Compound; Space group; System; Theory; Remark; Result
MgCdAg2Sc2Te6; P1, No. 1; -; DFT (PBEsol); doubtful; "average ε_∞ 8.284; long-wavelength refractive index n_∞ averaged over polarisation directions 2.878"
PbCO2Cl; C2/m, No. 12; +1% biaxial strain parallel to (010); SOGGA; -; "average ε_∞ 4.583; long-wavelength refractive index n_∞ averaged over polarisation directions 2.141"
CsYHgBr6; P312, No. 149; at 1 GPa; DFT (PBEsol); -; "average ε_∞ 3.679; long-wavelength refractive index n_∞ averaged over polarisation directions 1.918; optical birefringence (extraordinary minus ordinary) -0.144"
TlInSeCl6; I-4; -; r2SCAN meta-GGA; -; "average ε_∞ 4.510; long-wavelength refractive index n_∞ averaged over polarisation directions 2.124"